Simulation summary

With DD-RSH-CAM, we obtain for potassium at the aluminum position (K_{Al}) in Al1 Sb1 a d_min(K–Sb), q = 0 of 3.13 Å, an off-center distance of the K dopant, charge state 0 of 1.46 Å, a d_min(K–Sb), q = -1 of 3.04 Å, an off-center distance of the K dopant, charge state -1 of 1.37 Å, a d_min(K–Sb), q = -2 of 3.01 Å and an off-center distance of the K dopant, charge state -2 of 1.22 Å.